We ran r2SCAN+rVV10 on Ga4SnSb2Se in I-42m and found that its barycentre of the filled part of the Se 4p band referenced to the valence band edge E<sub>v</sub> is -4.09 eV.
When Cs2RbPuBr6 in P21/c is calculated with r2SCAN+U, the barycentre of the filled part of the Pu 5f band referenced to the valence band edge E<sub>v</sub> is -0.56 eV, the electron occupation of the 4p subshell per bromine atom is 5.5 and the barycentre of the filled part of the Br 4p band referenced to the valence band edge E<sub>v</sub> is -1.87 eV.
We ran r2SCAN+U on RbCe<sub>2</sub>Br<sub>7</sub> in No. 65 and found that its barycentre of the filled part of the Br 4p band referenced to the valence band edge E<sub>v</sub> is -2.18 eV.
When RbBeInI<sub>4</sub> in No. 11 is calculated with r2SCAN+rVV10, the barycentre of the filled part of the I 5p band referenced to the valence band edge E<sub>v</sub> is -1.94 eV.
When RbTl2InBr4 in P2/m is calculated with r2SCAN+rVV10, the barycentre of the filled part of the In 5s band referenced to the valence band edge E<sub>v</sub> is -2.74 eV, the electron occupation of the 5p subshell per indium atom is 0.8, the electron occupation of the 4p subshell per bromine atom is 5.5 and the barycentre of the filled part of the Br 4p band referenced to the valence band edge E<sub>v</sub> is -2.46 eV.
We ran r2SCAN+rVV10 on La<sub>3</sub>MnGaSe<sub>7</sub> in No. 173 and found that its barycentre of the filled part of the Ga 4s band referenced to the valence band edge E<sub>v</sub> is -7.33 eV, its electron occupation of the 4p subshell per gallium atom is 1.8, its electron occupation of the 4p subshell per selenium atom is 4.7 and its barycentre of the filled part of the Se 4p band referenced to the valence band edge E<sub>v</sub> is -2.26 eV.
When TlCuSe in P4/nmm is calculated with r2SCAN+rVV10, the barycentre of the filled part of the Se 4p band referenced to the valence band edge E<sub>v</sub> is -3.75 eV.
When NaTiSnCl<sub>6</sub> in No. 15 is calculated with r2SCAN+U+rVV10, the barycentre of the filled part of the Cl 3p band referenced to the valence band edge E<sub>v</sub> is -3.04 eV.
When PbAuCl<sub>3</sub> in No. 14 is calculated with r2SCAN+rVV10, the barycentre of the filled part of the Cl 3p band referenced to the valence band edge E<sub>v</sub> is -2.49 eV.
When Ag2B2Se3S in C2 is calculated with r²SCAN, the barycentre of the filled part of the S 3p band referenced to the valence band edge E<sub>v</sub> is -4.17 eV.
When CsSb<sub>2</sub>S<sub>4</sub> in No. 2 is calculated with r2SCAN+rVV10, the barycentre of the filled part of the S 3p band referenced to the valence band edge E<sub>v</sub> is -2.60 eV.
We ran r2SCAN+rVV10 on monoclinic AcAgRaS3 in C2/m and found that its barycentre of the filled part of the S 3p band referenced to the valence band edge E<sub>v</sub> is -1.77 eV.
We ran r2SCAN+rVV10 on KTl<sub>4</sub>Cl<sub>5</sub> in No. 71 and found that its barycentre of the filled part of the Cl 3p band referenced to the valence band edge E<sub>v</sub> is -2.15 eV.
We ran r2SCAN+rVV10 on NaLiTl<sub>2</sub>Te<sub>2</sub> in No. 72 and found that its barycentre of the filled part of the Te 5p band referenced to the valence band edge E<sub>v</sub> is -1.49 eV.
We ran r2SCAN+rVV10 on NaTlZnCl<sub>4</sub> in No. 11 and found that its barycentre of the filled part of the Cl 3p band referenced to the valence band edge E<sub>v</sub> is -1.67 eV.
We ran r2SCAN+rVV10 on CsBi<sub>2</sub>S<sub>4</sub> in No. 2 and found that its barycentre of the filled part of the S 3p band referenced to the valence band edge E<sub>v</sub> is -2.27 eV.
When K2ThBr2Cl4 in I4/mmm is calculated with r2SCAN+rVV10, the barycentre of the filled part of the Br 4p band referenced to the valence band edge E<sub>v</sub> is -0.88 eV, the electron occupation of the 3p subshell per chlorine atom is 5.5 and the barycentre of the filled part of the Cl 3p band referenced to the valence band edge E<sub>v</sub> is -1.34 eV.
When BaLu2Se4 in Pnma is calculated with r2SCAN+rVV10, the barycentre of the filled part of the Se 4p band referenced to the valence band edge E<sub>v</sub> is -2.02 eV.
When CsGdHgTe3 in Cmcm is calculated with r2SCAN+rVV10, the barycentre of the filled part of the Hg 5d band referenced to the valence band edge E<sub>v</sub> is -7.04 eV, the electron occupation of the 5s subshell per tellurium atom is 1.8, the barycentre of the filled part of the Te 5s band referenced to the valence band edge E<sub>v</sub> is -10.64 eV, the electron occupation of the 5p subshell per tellurium atom is 4.8 and the barycentre of the filled part of the Te 5p band referenced to the valence band edge E<sub>v</sub> is -1.82 eV.
We ran r2SCAN+rVV10 on monoclinic Cs3Sr2Te6U in C2/m and found that its barycentre of the filled part of the Te 5s band referenced to the valence band edge E<sub>v</sub> is -9.56 eV, its electron occupation of the 5p subshell per tellurium atom is 4.9 and its barycentre of the filled part of the Te 5p band referenced to the valence band edge E<sub>v</sub> is -0.99 eV.
We ran r2SCAN+rVV10 on Tl<sub>2</sub>SeS in No. 69 and found that its barycentre of the filled part of the S 3p band referenced to the valence band edge E<sub>v</sub> is -2.51 eV.
When Rb3MnSc3S8 in R-3m is calculated with r2SCAN+rVV10, the barycentre of the filled part of the S 3p band referenced to the valence band edge E<sub>v</sub> is -2.09 eV.
When Na<sub>2</sub>TlIrCl<sub>8</sub> in No. 10 is calculated with r2SCAN+rVV10, the barycentre of the filled part of the Cl 3p band referenced to the valence band edge E<sub>v</sub> is -2.94 eV.
We ran r²SCAN on BaBeNpS<sub>4</sub> in No. 11 and found that its barycentre of the filled part of the S 3p band referenced to the valence band edge E<sub>v</sub> is -2.46 eV.
We ran r2SCAN+rVV10 on CsRbThCl6 in P-31c and found that its barycentre of the filled part of the Th 5f band referenced to the valence band edge E<sub>v</sub> is -0.59 eV, its electron occupation of the 3p subshell per chlorine atom is 5.5 and its barycentre of the filled part of the Cl 3p band referenced to the valence band edge E<sub>v</sub> is -0.81 eV.
We ran r2SCAN+U+rVV10 on KSn<sub>2</sub>VBr<sub>8</sub> in No. 2 and found that its barycentre of the filled part of the V 3d band referenced to the valence band edge E<sub>v</sub> is -1.80 eV, its electron occupation of the 4p subshell per bromine atom is 5.4 and its barycentre of the filled part of the Br 4p band referenced to the valence band edge E<sub>v</sub> is -2.07 eV.
When CdAlSbPo in No. 160 is calculated with r2SCAN+rVV10, the barycentre of the filled part of the Sb 5p band referenced to the valence band edge E<sub>v</sub> is -2.44 eV, the electron occupation of the 6p subshell per polonium atom is 4.8 and the barycentre of the filled part of the Po 6p band referenced to the valence band edge E<sub>v</sub> is -2.32 eV.
We ran r2SCAN+rVV10 on KLa<sub>2</sub>AgS<sub>4</sub> in No. 63 and found that its barycentre of the filled part of the La 4f band referenced to the valence band edge E<sub>v</sub> is -1.26 eV, its electron occupation of the 3p subshell per sulfur atom is 4.8 and its barycentre of the filled part of the S 3p band referenced to the valence band edge E<sub>v</sub> is -1.86 eV.
We ran r2SCAN+rVV10 on RbBiCl<sub>14</sub> in No. 1 and found that its barycentre of the filled part of the Cl 3p band referenced to the valence band edge E<sub>v</sub> is -2.12 eV.
When AgPb<sub>5</sub>Cl<sub>12</sub> in No. 12 is calculated with r2SCAN+rVV10, the barycentre of the filled part of the Cl 3p band referenced to the valence band edge E<sub>v</sub> is -2.02 eV.
When LaSiAs<sub>3</sub> in No. 33 is calculated with r²SCAN, the barycentre of the filled part of the As 4s band referenced to the valence band edge E<sub>v</sub> is -10.62 eV, the electron occupation of the 4p subshell per arsenic atom is 3.6 and the barycentre of the filled part of the As 4p band referenced to the valence band edge E<sub>v</sub> is -2.69 eV.
When TlAg<sub>2</sub>GaTe<sub>4</sub> in No. 82 is calculated with r2SCAN+rVV10, the barycentre of the filled part of the Ga 4s band referenced to the valence band edge E<sub>v</sub> is -7.26 eV, the electron occupation of the 4p subshell per gallium atom is 1.9, the electron occupation of the 5s subshell per tellurium atom is 1.7, the barycentre of the filled part of the Te 5s band referenced to the valence band edge E<sub>v</sub> is -11.33 eV, the electron occupation of the 5p subshell per tellurium atom is 4.4 and the barycentre of the filled part of the Te 5p band referenced to the valence band edge E<sub>v</sub> is -2.64 eV.